Calculated properties

RPBE//rev-vdW-DF2 predicts that breakdown of CHCHCHC* into CHCHC* and CH* on an Ru(0001) surface carrying a preadsorbed O layer of 11.8 atoms per nm² (slab cell with a surface area of 1.02 nm²) has an activation energy (E<sub>a</sub>) relative to the adsorbed reactant state of 1.07 eV and a transition-state energy relative to that on the clean surface, both referenced to the gas phase of 2.86 eV.